Computed values

With transition-state theory on optB88-vdW//r2SCAN+rVV10, we obtain for the reaction O-H* + AlCl3 → O-AlCl2* + HCl on SiOCH, modeled as methylated amorphous SiO2 with 2.8 Si-CH3 and 1.4 OH per nm² (supercell area 1.45 nm², p_gas = 10 Pa) (remark: not checked against measurements; one patch of a glass that a learned potential made; the slab may have a lower form) a Arrhenius activation energy of desorption of the gaseous product (250 °C) of 0.41 eV and a log10 of the rate constant of desorption of the gaseous product in s⁻¹ (250 °C) of 11.7.

With transition-state theory on r2SCAN+rVV10, we obtain for the reaction NH2* + OctSH → C8H17S* + NH3 (OctSH = 1-octanethiol) on a-Si3N4 surface bearing 4.3 NH2 groups and 4.3 NH groups per nm² (supercell area 2.33 nm², p_gas = 10 Pa) (remark: not checked against measurements; its edge-sharing tetrahedra may be unusually reactive; one patch of a glass that a learned potential made; the slab has a lower form) a Arrhenius activation energy of desorption of the gaseous product (250 °C) of 0.42 eV, a log10 of the prefactor of desorption of the gaseous product in s⁻¹ (250 °C) of 14.8 and a log10 of the rate constant of desorption of the gaseous product in s⁻¹ (250 °C) of 10.7.